Simulation summary

Formula, Method, Remark, Dielectric constant κ (static)
melt-quenched amorphous In₁₂Si₃₅Te₅₃, r²SCAN, a learned potential made the glass, 13.1